| Formula | Space group | Case | Functional | Result |
|---|---|---|---|---|
| ordered Cd₀.₅Mg₀.₅S₀.₅Se₀.₅ | P3m1 | +1.5% biaxial strain in the (0001) plane, other dimensions held | DFT-PBEsol | E_strain 4.128 meV atom⁻¹; mean biaxial stress (tension positive) 1.755 GPa |
| CdGeCl₆ | - | 2D slab | DFT (LDA) | E_vac − E_CBM 5.10 eV |
| ReW₃ | R3̄m | on the lattice of W3Mn | DFT-PBE | electronic density of states near the Fermi level (within about 0.2 eV) 0.684 states/eV per atom; mean Fermi velocity ⟨v_F⟩ 6.762 10⁵ m/s |
| ordered Hf₀.₆Zr₀.₄N | C2/m | -2.4% uniaxial strain along [001], other dimensions held | optB88-vdW | total DOS at the Fermi energy 0.290 states/eV per atom |
| BiSbSeTe2 | - | sheet, +3% uniaxial strain along a shortest lattice vector | DFT-PBE | E_vac − E_CBM 4.59 eV |
| PtZrS₄ | C2/m | -0.8% uniaxial strain along [001] | optB88-vdW | m_e* 0.39 m0 |
| PtRhO₄ | Pmmm | +2.4% biaxial strain in the (001) plane, other dimensions held | optB88-vdW | electronic density of states near the Fermi level (within about 0.4 eV) 0.641 states/eV per atom |
| ordered W₀.₅Mo₁.₅N | C2/m | +2% biaxial strain in the (010) plane, other dimensions held | DFT (LDA) | electronic density of states near the Fermi level (within about 0.4 eV) 0.579 states/eV per atom; E_strain 20.14 meV atom⁻¹; mean biaxial stress (tension positive) 13.39 GPa |